Simulation summary

| compound | system | theory | remark | core-level Hf 4f7/2 binding energy (from the vacuum level of the adsorbate-free surface, calibrated to one measured line) [eV] |
|---|---|---|---|---|
| fluorinated monoclinic HfO2(001), with 7.6 bridging F per nm² | surface Hf atom (bonded to 4 O and 2 F, and to S of the adsorbate; 1.0 Å below the adsorbate-free surface's top heavy atom) beside intact adsorbed EtSH, coverage 0.95 per nm² | r²SCAN ΔSCF on r²SCAN+rVV10 geometries | its lab check passed, but had no case like this; one of several forms of this termination; the surface is metastable, as it has a lower form; its calibration, in a metal, may not carry over; less sure for a transition metal in a compound | 22.54 |